With r2SCAN+U, we obtain for Fe1 La4 O8 [Cmmm] an effective hole mass parallel to b of 3.0 m_e, a hole effective mass along c of 4.4 m_e and a hole mass along the a-axis of 8.1 m_e.
With r²SCAN, we obtain for Cr3 Na3 Se8 U1 [R-3m] an effective mass of holes in the a–b plane of 2.5 m_e.
Calculations on Cs3WF6 [P4/mnc] with r2SCAN+U yield an effective mass of holes in the a–b plane of 30 m_e.
Calculations on NiHfF6 [R-3] with r2SCAN+U yield an effective mass of holes in the a–b plane of 25 m_e and a hole effective mass along c of 13 m_e.